First-principles data

rhombohedral KNbO3 (R3m), +1% biaxial strain in the (10-10) plane by r2SCAN => computed E_g 2.49 eV
C16H6Cl2N4 (P2_1/c) by r²SCAN+D3(BJ) => average electron effective mass 2.51 m₀